Computed values

Compound  Method  Remark  E^f [eV]
HfO2 containing an isolated tin atom at chemical potential Δμ(O) = −2 eV  VASP (PBEsol, Makov-Payne)  Fermi level 2 eV below the conduction edge  0.459